Calculated properties

formula & space group & system & functional & result \\
\hline
LaN$_4$Sm$_3$ & Pm$\bar{3}$m, cubic & - & GGA-PBEsol & net magnetization 1.88 Bohr magnetons per atom \\
NbMoRuC & P-6m2 & (11-20) surface, 7.5 Å film & HSE & calculated E$_g$ 0.00 eV \\